Cs2HgMnCl6 (space group Fm-3m) | r²SCAN | largest atomic moment: 4.37 μB | magnetisation: 0.00 T | lead of parallel spins over the best other order: -36 meV per magnetic atom
LaCrIrO6 (space group P312) | r²SCAN | largest atomic moment: 2.04 μB | magnetisation: 0.00 T | lead of parallel spins over the best other order: -271 meV per magnetic atom
Co3SbO6 (space group R3) | r2SCAN+U | largest atomic moment: 2.58 μB | magnetisation: 0.00 T | lead of parallel spins over the best other order: -7 meV per magnetic atom
V4NF5 (space group I4_1/amd) | r2SCAN+U | largest atomic moment: 2.23 μB | magnetisation: 0.00 T | lead of parallel spins over the best other order: -218 meV per magnetic atom
NaMn2Cd2P3 (space group R3m) | r2SCAN+rVV10 | largest atomic moment: 3.96 μB | magnetisation: 0.00 T | lead of parallel spins over the best other order: -359 meV per magnetic atom
Th2Mn12P7 (space group P-6) | r²SCAN | largest atomic moment: 3.78 μB | size of the spin polarisation at Fermi level: 10 %
NiH2F4 (space group Fdd2) | HSE06 | largest atomic moment: 1.77 μB | magnetisation: 0.00 T | lead of parallel spins over the best other order: -14 meV per magnetic atom
FeScO2(OH)2 (space group Fdd2) | r²SCAN | largest atomic moment: 3.85 μB | magnetisation: 0.00 T | lead of parallel spins over the best other order: -66 meV per magnetic atom
MnPt3Zn2 (space group P4/mmm) | GGA-PBE | largest atomic moment: 3.67 μB | magnetisation: 0.00 T | size of the spin polarisation at Fermi level: 0.0 % | lead of parallel spins over the best other order: -229 meV per magnetic atom
CeFeAu6 (space group Fm-3m) | GGA-PBE | largest atomic moment: 3.21 μB | magnetisation: 0.00 T | size of the spin polarisation at Fermi level: 0.0 %
MgCoF6 (space group P-31c) | r2SCAN+U | largest atomic moment: 0.89 μB | magnetisation: 0.00 T | lead of parallel spins over the best other order: -1 meV per magnetic atom
K2FeSbSe4 (space group P-1) | r2SCAN+rVV10 | largest atomic moment: 3.41 μB | magnetisation: 0.00 T